formula & space group & system & theory & remark & result \\
\hline
Y2ScRh3 & Cmmm & (100) surface, 9.4 Å film & HSE06 & - & work function 3.68 eV \\
Pb3Zn2S5 & C2/m & (010) surface, 6.1 Å film & PBEsol & - & electron affinity 4.30 eV \\
Cu2Ge & P4/nmm & neutral Cu-on-Ge antisite, 24-atom cell & BEEF-vdW & - & density of states within about 0.4 eV of the Fermi energy 0.349 states/eV per atom \\
Co2Pt3Cu & P4/mmm & (101) surface, 7.8 Å film & HSE06 & doubtful: it includes the strain energy of another functional's geometry & surface energy per unit area 1.85 J/m2 \\
Sr$_{2}$LuNbO$_{6}$ & P2$_{1}$/c, monoclinic & (010)-oriented surface, 8.7-Å-thick slab & HSE06 & - & theoretical E$_{gap}$ 4.47 eV \\
Zr$_{2}$N & P$\bar{3}$m1, trigonal & H$_{i}^{0}$ defect, 27 atoms/cell & r2SCAN & - & density of states within about 0.4 eV of the Fermi energy 0.662 states/eV per atom \\
Y3GeTe2 & C2/m & - & PBEsol & - & density of states within about 0.4 eV of the Fermi energy 0.320 states/eV per atom \\
La$_{3}$LuO$_{6}$ & R$\bar{3}$, rhombohedral & N$_{O}$ defect (site 1 of 2), 1/24 substitution & SCAN+rVV10 & - & total spin magnetic moment of the cell 1 μB; highest spin moment of any atom 0.557 μB \\
Sc3Ga2N5 & - & (001) film, about 8 Å thick ({110} on the underlying cubic axes), with Sb for the outermost N & r2SCAN & - & theoretical E$_{gap}$ 0.00 eV \\
monocalcium aluminate & P2$_{1}$/m, monoclinic & Mo$_{Ca}$ defect, 1/4 substitution & TASK & - & total spin magnetic moment of the cell 4 μB; highest spin moment of any atom 3.292 μB \\
BeZnS2 & Pmc21 & (010) surface, 12.5 Å film & PBEsol & - & electron affinity 2.98 eV \\
CdZn2SSe2 & I-4m2 & Br substituting for Se, 1 in 10 & MACE-MPA-0+D3(BJ) (machine-learned potential) & - & substitution energy E$_{sub}$ 0.01 eV \\
MgCdZn$_{6}$O$_{8}$ & P3m1, trigonal & v$_{Zn}^{0}$ defect (site 2 of 2), 32 atoms/cell & WC & - & total spin magnetic moment of the cell 1.952 μB; highest spin moment of any atom 0.449 μB \\
MgPt$_{2}$Si$_{2}$ & C2/m, monoclinic & (010)-oriented surface, 6.8-Å-thick slab & PBEsol & - & density of states within about 0.2 eV of the Fermi energy 0.463 states/eV per atom \\
MgHf$_{2}$C & R$\bar{3}$m, rhombohedral & (11$\bar{2}$0)-oriented surface, 6.5-Å-thick slab & r2SCAN+SOC & - & density of states within about 0.2 eV of the Fermi energy 0.813 states/eV per atom \\
Sc$_{2}$Hf$_{2}$Co$_{3}$ & R$\bar{3}$m, rhombohedral & - & r2SCAN & - & a 4.404 Å; unit cell dimension c 21.04 Å \\
SnPt3Se8 & C2/m & neutral Pt interstitial, 24-atom cell & r2SCAN+rVV10 & - & theoretical largest E$_{g}$ near the Fermi energy 0.220 eV; theoretical highest occupied to lowest unoccupied eigenvalue gap 0.220 eV \\
La$_{2}$ZnSi & P2$_{1}$/m, monoclinic & - & r2SCAN+SOC & doubtful: it includes the strain energy of another functional's geometry & ΔE$_{f}$ -0.58 eV per atom \\
K$_{3}$InCl$_{6}$ & R$\bar{3}$, rhombohedral & Cu$_{i}^{0}$ defect, 30 atoms/cell & r2SCAN & - & total spin magnetic moment of the cell 1 μB; highest spin moment of any atom 0.236 μB \\
kutnahorite (CaMnC$_{2}$O$_{6}$) & - & Fe$_{Mn}$ defect, 1/4 substitution & BEEF-vdW & doubtful: it includes the strain energy of another functional's geometry & substitution energy E$_{sub}$ 1.61 eV \\
CaBi$_{2}$TiO$_{6}$ & R3, rhombohedral & Hf$_{Bi}$ defect (3-fold site), 1/6 substitution & r2SCAN & doubtful: two programs disagree under PBEsol & substitution energy E$_{sub}$ -5.55 eV \\
Y$_{2}$Ni$_{2}$Te & P$\bar{6}$m2, hexagonal & (11$\bar{2}$0)-oriented surface, 6.0-Å-thick slab & r2SCAN & - & work function 3.71 eV \\
Rb$_{2}$NaTlF$_{6}$ & Fm$\bar{3}$m, cubic & Tl$_{Rb}^{0}$ defect, 40-atom supercell, referenced to the pure elements & r2SCAN & - & formation energy 2.33 eV \\
CdZn$_{3}$S$_{2}$Te$_{2}$ & P3m1, trigonal & (11$\bar{2}$0)-oriented surface, 4.1-Å-thick slab & r2SCAN & - & surface energy per unit area 0.25 J/m2 \\